First-principles data

| crystal | symmetry | system | theory | remark | substitution energy [eV] |
|---|---|---|---|---|---|
| SnMgO2 | Pm | gallium atom occupying a magnesium lattice site (site 2 of 3), 1 in every 6 substituted | r2SCAN+rVV10 | doubtful: it includes the strain energy of another functional's geometry | 3.46 |
| WSeS | C2/m | As substituting for S (site 1 of 2), 1 in 8 | PET-OMat-S+D3(BJ) (machine-learned potential) | - | 1.76 |
| Ga3Mg | P6_3/mmc | cadmium atom occupying a magnesium lattice site, 1 in every 6 substituted | PET-MAD-S 1.6 (machine-learned potential) | - | 0.74 |
| Al6La | P4/nbm | zirconium atom occupying a lanthanum lattice site, 1 in every 4 substituted | AM05 | doubtful: it includes the strain energy of another functional's geometry | 0.91 |
| NbSiC2 | P3m1 | zirconium atom occupying a niobium lattice site (site 1 of 2), 1 in every 8 substituted | PET-OMat-S (machine-learned potential) | - | -0.56 |
| Sn2Ag | Fm-3m | gallium atom occupying a tin lattice site, 1 in every 16 substituted | DFT (PBEsol) | - | 0.16 |
| MoSiC2 | P3m1 | arsenic atom occupying a carbon lattice site (next to 4 Mo), 1 in every 16 substituted | PET-OMat-S (machine-learned potential) | - | 0.60 |
| Ga6P5As | R3 | aluminum atom occupying a gallium lattice site (site 3 of 4), 1 in every 12 substituted | PW91 | doubtful: it includes the strain energy of another functional's geometry | -0.51 |
| TiSiO4 | P2 | aluminum atom occupying a titanium lattice site (site 2 of 2), 1 in every 6 substituted | MACE-MPA-0 (machine-learned potential) | - | 2.00 |
| SnZnCu2S4 | I-42m | bismuth atom occupying a tin lattice site, 1 in every 4 substituted | DFT (PBEsol) | - | 1.14 |
| AlInPSb | R3m | selenium atom occupying a phosphorus lattice site, 1 in every 7 substituted | PBE+D3 | - | 0.09 |
| GaInCu2Se4 | I-4 | cadmium atom occupying a gallium lattice site, 1 in every 4 substituted | PBE+D3(BJ) | doubtful: it includes the strain energy of another functional's geometry | 0.54 |
| Al2Sc2Y3N7 | R3m | carbon atom occupying a nitrogen lattice site (site 2 of 7), 1 in every 21 substituted | DFT (PBEsol) | doubtful: it includes the strain energy of another functional's geometry | 4.15 |
| NbTa3Hf2C6 | Pm | fluorine atom occupying a carbon lattice site (site 2 of 6), 1 in every 12 substituted | DFT (r2SCAN) | - | -1.72 |
| HfTe2 | P-3m1 | bismuth atom occupying a tellurium lattice site, 1 in every 18 substituted | PBE+D3(BJ) | - | 1.48 |
| SnGe4STe4 | Cm | antimony atom occupying a tellurium lattice site (site 4 of 4), 1 in every 12 substituted | rVV10 | - | 0.77 |
| TiZrHf2O8 | I-42m | lanthanum atom occupying a zirconium lattice site, 1 in every 4 substituted | optB88-vdW | doubtful: it includes the strain energy of another functional's geometry | 2.81 |
| V2CN | P4/mmm | tantalum atom occupying a vanadium lattice site (next to 4 C and 2 N), 1 in every 16 substituted | DFT (r2SCAN) | - | 0.13 |
| Al2GaIn3N6 | P1 | oxygen atom occupying a nitrogen lattice site (site 2 of 6), 1 in every 12 substituted | AM05 | doubtful: it includes the strain energy of another functional's geometry | -1.75 |
| NbFeSe4 | P-6m2 | cobalt atom occupying an iron lattice site, 1 in every 4 substituted | rev-vdW-DF2 | - | 0.21 |
| B1 MgO | - | arsenic atom occupying an oxygen lattice site, 1 in every 27 substituted | SevenNet-l3i5 (machine-learned potential) | - | 9.24 |
| CoAl | P-6m2 | platinum atom occupying a cobalt lattice site, 1 in every 18 substituted | DFT (PBEsol) | - | -1.02 |
| Os2Hf | P6_3/mmc | tantalum atom occupying a hafnium lattice site, 1 in every 12 substituted | DFT (PBE) | - | 0.91 |
| Ta2TiMoC2 | P3m1 | Nb substituting for Ti, 1 in 4 | DFT (PBEsol) | - | 0.11 |
| rhombohedral TiBaO3 | - | rubidium atom occupying a barium lattice site, -1.6% biaxial strain in the (0001) plane, 1/7 doping | PET-MAD-S 1.6 (machine-learned potential) | - | 4.06 |
| MoWGeSi3 | P4mm | lead atom occupying a molybdenum lattice site, 1 in every 4 substituted | PBE+rVV10L | doubtful: it includes the strain energy of another functional's geometry | 7.35 |
| ThCr2Si2-type Rh2BaAs2 | I4/mmm | silicon atom occupying an arsenic lattice site, 1 in every 10 substituted | MACE-MPA-0 (machine-learned potential) | - | -0.13 |
| TaScPb2O6 | Amm2 | antimony atom occupying a lead lattice site, 1 in every 6 substituted | RPBE | doubtful: it includes the strain energy of another functional's geometry | 1.75 |
| chalcopyrite-type NaPN2 | - | silicon atom occupying a phosphorus lattice site, 1 in every 8 substituted | MACE-MPA-0 (machine-learned potential) | - | -1.33 |
| Sn3Se2Te | P-3m1 | antimony atom occupying a tellurium lattice site, 1 in every 4 substituted | DFT (PBEsol) | - | 0.74 |
| Bi2GdO4I | P4/mmm | yttrium atom occupying a gadolinium lattice site, 1 in every 4 substituted | PET-OMat-S (machine-learned potential) | - | -0.17 |
| Ti2Zr2CN3 | R-3m | fluorine atom occupying a nitrogen lattice site (next to 3 Ti and 3 Zr), 1 in every 12 substituted | SevenNet-0 (machine-learned potential) | - | -0.42 |